First-principles data

tetragonal NbNiSi in P4_222 by GGA-PBEsol (remark: doubtful: it includes the strain energy of another functional's geometry) -> formation enthalpy -0.10 eV per atom
monoclinic S2SeZn3 in Cm by PBEsol+D3(BJ) (remark: doubtful: it includes the strain energy of another functional's geometry) -> formation enthalpy -0.77 eV per atom
orthorhombic NaO4VZn in Cmcm by GGA-PBE -> formation enthalpy -2.20 eV per atom
rhombohedral AlIn2LuO6 in R3 by r²SCAN -> formation enthalpy -2.64 eV per atom
paraelectric LiNbO3 by WC -> formation enthalpy -2.68 eV per atom; vs measured: LiNbO3 (hexagonal, R3c): formation enthalpy = -1365.2 kJ/mol (298 K)
2H delafossite AlAuO2 by r²SCAN (remark: doubtful: it includes the strain energy of another functional's geometry) -> formation enthalpy -2.13 eV per atom
K2Zn3P2I2 in Ima2 by PET-OMAD-S (machine-learned potential) (remark: doubtful) -> formation enthalpy -0.62 eV per atom
tetragonal Al2Ca4NbO12Ta in I4/mmm by r²SCAN+rVV10 -> formation enthalpy -3.29 eV per atom
tetragonal HfO6SnSr2 in P4/mmm by GGA-PBE -> formation enthalpy -2.74 eV per atom
monoclinic HfPtS4 in P2/m by PET-MAD-S 1.6 (machine-learned potential) (remark: doubtful: it includes the strain energy of another functional's geometry) -> formation enthalpy -1.05 eV per atom
trigonal ordered ZnS0.625Se0.375 in P3m1 by GGA-PBEsol -> formation enthalpy -0.76 eV per atom
tetragonal MgO4Sn2Zn in P4mm by rev-vdW-DF2 -> formation enthalpy -1.60 eV per atom